{"compound": "AlFHfN₂(11-20)", "space_group": "P-6m2, #187", "system": "d_slab = 11.6 Å", "method": "PBE", "average nearest-neighbor distance [Å]": 1.876, "distance between the top and bottom atomic planes of the slab [Å]": 12.78, "shortest interatomic distance [Å]": 1.738}
{"compound": "Re2C", "space_group": "P63/mmc", "system": "(10-10) surface, 9.9 Å film", "method": "PBE", "average nearest-neighbor distance [Å]": 2.124, "distance between the top and bottom atomic planes of the slab [Å]": 8.010, "shortest interatomic distance [Å]": 2.081}
{"compound": "C₂TaV(11-20)", "space_group": "R-3m, #166", "system": "d_slab = 9.2 Å", "method": "PBE", "average nearest-neighbor distance [Å]": 2.085, "distance between the top and bottom atomic planes of the slab [Å]": 7.758, "shortest interatomic distance [Å]": 1.955}
{"compound": "ordered Hg₀.₅Zn₀.₅S(11-20)", "space_group": "P3m1, #156", "system": "d_slab = 3.9 Å", "method": "PBEsol", "average nearest-neighbor distance [Å]": 2.296, "distance between the top and bottom atomic planes of the slab [Å]": 2.557, "shortest interatomic distance [Å]": 2.244}